Simulation summary

CaF2-type NiSi2, under biaxial strain of +3.6% in the (111) plane, other dimensions fixed | hybrid DFT (HSE06) (remark: without LO-TO splitting) | ω_max(Γ) 310 cm^-1
AgInCl4 (space group I-4), at a pressure of 1.5 GPa | DFT (PBEsol) | volume per atom 26.0 A^3/atom
ordered Ga0.375Al0.625As0.5P0.5 (space group R3m) | hybrid DFT (HSE06) | theoretical electronic band gap 1.72 eV
ordered CrSe0.25S1.75 (space group Cm) | DFT-LDA | theoretical electronic band gap 0.30 eV